First-principles data

r2SCAN+U+rVV10 gives Na5FeCl8 in Cmmm, orthorhombic a formation energy from the elements of -1.8 eV/atom.